Simulation summary

Calculations on the P self-interstitial in indium phosphide (charge 0, spin 1/2, about Cs symmetry, nucleus: P with 1 P at 2.13 Å and 3 In at 2.52 to 2.62 Å, 2.13 Å from the atom with the most spin) with HSE06 (remark: the isotropic part lacks core polarization) yield an isotropic ³¹P hyperfine coupling constant of 8.35 MHz and an anisotropic part of the ³¹P hyperfine tensor, (A∥ − a_iso)/2 of 71.6 MHz.

With r2SCAN ΔSCF on r2SCAN+rVV10 geometries, we obtain for a C atom (in C2H6N; bonded to 3 H and N; C-N 1.45 Å) of the adsorbed product of the step Ta(NMe2)5 → Ta(NMe2)4* + NMe2* on bare Ru(0001) slab (adsorbate coverage of 0.99 per nm²) (remark: not checked against measurements; the product may have lower forms) a C 1s BE shift (adsorbate-free surface WF added, ref. C bonded to 3 H and N in PDMAT gas) of 0.15 eV, an initial-state part of the C 1s shift (relative to C bonded to 3 H and N in gaseous Ta(NMe2)5, after adding the adsorbate-free surface's work function) of 2.61 eV and a final-state (screening) part of the C 1s shift (relative to C bonded to 3 H and N in gaseous Ta(NMe2)5, after adding the adsorbate-free surface's work function) of -2.46 eV.

Calculations on HCOOH on an a-HfO₂ surface with an OH density of 6.7 nm⁻² (coverage 0.84 × 10¹⁴ cm⁻², molecular state) with r2SCAN+rVV10 (remark: one small patch, and a learned potential made the glass; at best metastable, as a reacted form is lower in r2SCAN+rVV10) yield a sum of the net atomic Bader charges over the adsorbate of -0.05 e and a vacuum level shift ΔE_vac due to adsorption of -0.11 eV.

Calculations on the ligand transfer F* + SiHCl(CH3)2 → Cl* + SiHF(CH3)2, which hands Cl to a top Si atom (originally bonded to 3 O and 1 F) on crystalline SiO₂ in the α-cristobalite form, (101) face, with 4.9 F atoms/nm² (1.63 nm² surface cell) with ωB97M-V//r2SCAN+rVV10 (remark: r2SCAN+rVV10 missed its lab check on barriers) yield an activation energy Ea, referenced to the adsorbed state of 1.88 eV, a transition-state energy relative to the separated reactants of 1.45 eV, a barrier for the reverse step, starting from the adsorbed products of 1.62 eV and an Ea,overall (largest rise from any state to a later one, incl. desorption) of 1.88 eV.